Computed values

* non-crystalline InGaZnO4, Zn atom (bonded to 4 O; 3.79 Å from the defect) at an O vacancy holding one H (charge -1; as H on metal; the missing O was bonded to 1 In, 1 Ga and 1 Zn; nearest metals Ga at 1.4 Å, In at 1.7 Å, Zn at 2.2 Å, Zn at 3.3 Å and In at 3.5 Å): LAK on r2SCAN geometries (remark: such values missed their lab check; a learned potential made the glass; metals trap two of the electrons, and in HSE06 such forms are almost never as stable as charge +1) quadrupole coupling C_Q of ⁶⁷Zn 17.8 MHz